Simulation summary

- ottemannite Sn2S3: SCAN enthalpy of formation -0.46 eV per atom; vs expt.: formation enthalpy -63 kcal/mol, or -0.546 eV/atom (298 K)
- CaCu5-type LaNi5: MS2 enthalpy of formation -0.21 eV per atom; vs expt.: formation enthalpy -158.9 kJ/mol, or -0.2745 eV/atom (CaCu5 type)
- orthorhombic NaBaP3O9 in P2_12_12_1, No. 19: DFT-PBEsol enthalpy of formation -2.50 eV per atom
- vacancy-ordered double perovskite Cs2TeBr6: optB86b-vdW enthalpy of formation -1.15 eV per atom